Simulation summary

LDA (CP2K, unrelaxed, basis: double-ζ polarised) gives the C-doped Ru (10-13) GB (interstitial site 1) a RA product of 0.3476 fΩ m².
r2SCAN (CP2K, on a learned potential's structure, mesh ang: 28, transmission mesh ang: 130) gives the Mo Σ3(111) GB with interstitial S at site 1 and S substituting for Mo at the tight site a RA product of 2.147 fΩ m².
LDA (CP2K, on a learned potential's structure) predicts that a Σ11(332) grain boundary in Mo with its roomy atom taken out has a RA product of 0.9008 fΩ m².
LDA (CP2K, unrelaxed, minimal basis) gives a (10-12) grain-boundary interface in ruthenium a RA product of 0.3685 fΩ m².
LDA (CP2K, unrelaxed, basis: double-ζ polarised) predicts that a Σ5(310) Mo GB with O_i at site 1 has a RA product of 0.9472 fΩ m².
r2SCAN (CP2K, on a learned potential's structure) predicts that a Σ7 twist (0001) grain boundary in Ru with S for its roomy atom and S for its tight atom has a RA product of 0.6635 fΩ m².
r2SCAN (CP2K, on a learned potential's structure) gives the S-doped Cu Σ17(410) grain boundary (interstitial positions 1 and 3 both occupied) a RA product of 1.079 fΩ m².
r2SCAN (our DFT code, on a learned potential's structure) gives a (10-11) grain boundary in Ru with O in hole 1, in a 2-fold cell a RA product of 0.5791 fΩ m².
LDA (SIESTA, on a learned potential's structure, single-ζ) predicts that a Σ9(221) GB in copper containing one vacancy at the large-volume site and one at the small-volume site has a RA product of 0.182 fΩ m².